DFT results

r2SCAN predicts that Cu5AgO2 (Cm, monoclinic) (remark: doubtful: the cell and its end members may not have kept one structure) has an Ag3O–Cu3O mixing energy (P-31m endmembers as reference) of 18.40 meV atom⁻¹.